τ-Mo2Co21B6 / r2SCAN meta-GGA / formation energy -0.13 eV atom⁻¹
CaRhBe in P4/nmm / vdW-DF3-opt2 / formation energy -0.46 eV atom⁻¹